crystal; symmetry; functional; result
CoSbO3; Pbcm; r2SCAN+U+rVV10; magnetic moment 0.00 μB/atom
BaO; I4/m; an optimally tuned hybrid (PBE-based); "tuned share of exact exchange at short range 22.7 %; spread of the Wannier function that it's tuned on 1.75 Å²"